Computed values

With DFT-r2SCAN, we obtain for Hf4FeCu3 [Pmmm] (+0.8% biaxial strain in the (001) plane) (remark: doubtful: a missing or small moment may come from starting with too little spin, or none) a density of states within about 0.2 eV of the Fermi level of 0.938 states/eV per atom.
With DFT-PBEsol, we obtain for Ni3AgSn2Bi [Cm] a density of states within about 0.2 eV of the Fermi level of 0.524 states/eV per atom.
Calculations on Ba₃Mg₃In₂Ga [P6̄2m] with DFT-r2SCAN yield a density of states within about 0.2 eV of the Fermi level of 0.865 states/eV per atom.
Calculations on V4PbC2As [P-6m2] with r²SCAN-L yield a density of states within about 0.2 eV of the Fermi level of 0.738 states/eV per atom.
With DFT-PBEsol, we obtain for Cr5Re2 [I4/mmm] a density of states within about 0.2 eV of the Fermi level of 0.927 states/eV per atom.
With DFT (LDA), we obtain for ScCr₄C₄ [I4/m] a density of states within about 0.2 eV of the Fermi level of 0.792 states/eV per atom.
With WC, we obtain for NbRu₂Al₃ [P4/mmm] (+1.12% [001]/[100] shear strain) a density of states within about 0.2 eV of the Fermi level of 0.741 states/eV per atom, an energy relative to the unstrained cell of 0.680 meV/atom and a shear stress of 1.359 GPa.
With BLYP, we obtain for Cr3Si-type V₃Ge (uniaxial ε_[110] = +1.5%, ε_⊥ = 0) a density of states within about 0.2 eV of the Fermi level of 1.590 states/eV per atom.
Calculations on Mg₂CoZn₃ [R3̄m] (+3.6% [112̄0]/[11̄00] shear strain) with HISS (remark: doubtful: the cells may be in different spin or electronic states, so their differences needn't come from the stated change) yield a density of states within about 0.2 eV of the Fermi level of 0.407 states/eV per atom, an energy relative to the unstrained cell of 2.400 meV/atom and a shear stress of 1.689 GPa.
Calculations on AgAu4PbSn2 [Pmm2] with SG4 yield a density of states within about 0.2 eV of the Fermi level of 0.332 states/eV per atom.
With DFT-PBEsol, we obtain for Pb2CGe [R3m] a density of states within about 0.2 eV of the Fermi level of 0.252 states/eV per atom and a mean Fermi velocity of 5.687 10⁵ m/s.
With HSEsol, we obtain for Ag₂Ge₃ [P6₃/mmc] (remark: doubtful: it relaxed to a cell whose proportions differ from the given one's by over 8%) a density of states within about 0.2 eV of the Fermi level of 0.401 states/eV per atom.
Calculations on a sheet of NbPtSe2Te2 with DFT-PBEsol yield a density of states within about 0.2 eV of the Fermi level of 0.603 states/eV per atom.
With DFT-r2SCAN, we obtain for Sc₂Zn₅Ga [Amm2] a density of states within about 0.2 eV of the Fermi level of 0.435 states/eV per atom.
Calculations on Zr₃Pd₂PtIn₃ [P6̄2m] with DFT (LDA) yield a density of states within about 0.2 eV of the Fermi level of 0.460 states/eV per atom.
Calculations on Ti₅Nb₄Al [P4/mmm] (keeping the Ti₅W₄Al lattice) with DFT (LDA) yield a density of states within about 0.2 eV of the Fermi level of 1.540 states/eV per atom.
Calculations on Ti₂Sb [P6₃/mmc] with WC yield a density of states within about 0.2 eV of the Fermi level of 1.282 states/eV per atom.
Calculations on ScB₂C [Pmma] with DFT-r2SCAN yield a density of states within about 0.2 eV of the Fermi level of 0.250 states/eV per atom.
Calculations on In2Ga2Sb3As [R3m] with DFT-PBEsol yield a density of states within about 0.2 eV of the Fermi level of 0.075 states/eV per atom.
Calculations on Nb₃Ni₄ [I4/mmm] (keeping the Nb₃Pt₄ lattice) with SG4 yield a density of states within about 0.2 eV of the Fermi level of 0.743 states/eV per atom.
Calculations on Ba₂Pt₂Au₂BiAsP₂ [P4mm] with DFT-r2SCAN (remark: doubtful) yield a density of states within about 0.2 eV of the Fermi level of 0.315 states/eV per atom.
Calculations on NbMoSe₄ [Pm] with PBEsol+SOC yield a density of states within about 0.2 eV of the Fermi level of 0.573 states/eV per atom.
Calculations on Mg2RuCu [P4/mmm] (+2% biaxial strain in the (110) plane) with r²SCAN-L yield a density of states within about 0.2 eV of the Fermi level of 0.470 states/eV per atom, a mean Fermi velocity of 4.343 10⁵ m/s, an energy relative to the unstrained cell of 6.346 meV/atom and a mean in-plane stress, positive in tension of 3.353 GPa.
With DFT-r2SCAN, we obtain for Ru₂Al₃ [I4/mmm] (uniaxial ε_[100] = +1.5%, ε_⊥ = 0) (remark: doubtful: the average over energy may be far from the value at the Fermi level itself, and can even change the other way) a density of states within about 0.2 eV of the Fermi level of 0.231 states/eV per atom.